With r²SCAN, we obtain for Sc2Au2Zn (No. 127) an EFG tensor eigenvalue V_zz for Au of 20.1 ×10²¹ V/m² and an EFG asymmetry parameter η at the Au site of 0.50. Calculations on NiIrS4 (P21/c) with r²SCAN yield an EFG tensor eigenvalue V_zz for Ir of 6.22 ×10²¹ V/m² and an EFG asymmetry parameter η at the Ir site of 0.98.